## Y6Mg22Zr (R3m)
r²SCAN results
mass density: 2.66 g/cm^3
energy relative to competing phases: 48 meV/atom
atomization energy per atom: 2.39 eV/atom
density of states at the Fermi level: 0.62 per eV per atom